{"formula": "(1 1 0) InTl₄Br₅ surface", "sg": "I4/m", "case": "slab thickness = 7.3 Å", "xc": "HISS+SOC", "conduction band minimum below the vacuum level [eV]": 2.8}
{"formula": "GeRhTe₃", "sg": "R3̄", "case": "two-dimensional crystal, 1-layer", "xc": "r2SCAN meta-GGA", "conduction band minimum below the vacuum level [eV]": 4.3}
{"formula": "CoCl3", "sg": "P-31m", "case": "sheet, 2 layers", "xc": "rVV10", "conduction band minimum below the vacuum level [eV]": 5.7}
{"formula": "(101̄1) Ru₂SrO₆ surface", "sg": "P6₃/mcm", "case": "slab thickness = 4.1 Å", "xc": "DFT (PBEsol)", "conduction band minimum below the vacuum level [eV]": 5.4}